Computed values

HSE06-D3(BJ)//r2SCAN+rVV10 gives the reaction Zr(CH3COO)2* + F* + CH3COOH(g) → Zr(CH3COO)3* + HF(g) at a top Zr atom (originally bonded to 6 F; already out on the surface, 6.4 Å from its lattice site) on fluorinated monoclinic ZrO2(-111), with 18.0 F per nm² (in a rebuilt form of the surface, 1.33 nm² cell) (remark: not checked against measurements; includes a rearrangement of the surface; the surface has many rebuilt forms, and lower ones may exist; the surface is metastable, as it has a lower form) a reaction energy of the ligand's uptake of -0.63 eV.
r2SCAN+rVV10 predicts that La- and F-doped o-HfO2 (Pca2₁), La on 12.5% of cation sites and F on 6.25% of anion sites (0 GPa, Hf28La4O60F4 quasirandom supercell, single configuration) (remark: not checked against measurements) has a ⟨ε∞⟩ of 4.57.
LAK with a full core hole on r2SCAN geometries predicts that an O atom (neighbours Ga at 1.87 Å (which has 4 O), Zn at 2.19 Å (4 O), In at 2.31 Å (5 O), In at 2.35 Å (5 O); 2.79 Å from the defect) at an O vacancy (charge +2; the missing O was bonded to 3 In and 1 Zn; nearest metals In at 2.4 Å, In at 2.4 Å, In at 2.4 Å, Zn at 2.9 Å and In at 3.2 Å) in amorphous multicomponent oxide with In, Ga and Zn cations in a mole ratio of 3:1:2 (remark: such values missed their lab check; a learned potential made the glass) has a defect-induced shift of the same atom's O K-edge onset of -0.29 eV and an E_centroid(with defect) − E_centroid(without defect) for the same atom's O K-edge absorption of -0.28 eV.
ωB97X-D3(BJ) predicts that the saddle point for the gas-phase MoO2(CH3)Br + Al(CH3)3 → MoO2(CH3)2 + Al(CH3)2Br ligand-exchange reaction (reaction path with spin multiplicity 1) has a r(Mo–Br) for the bond being broken of 2.46 Å, a MBO of the breaking Mo–Br bond of 1.01, a r(Al–C) for the bond being broken of 2.63 Å, a MBO of the breaking Al–C bond of 0.18, an incipient Mo–C bond distance of 2.23 Å and a Mayer bond order (MBO) of the Mo–C bond being formed of 0.97.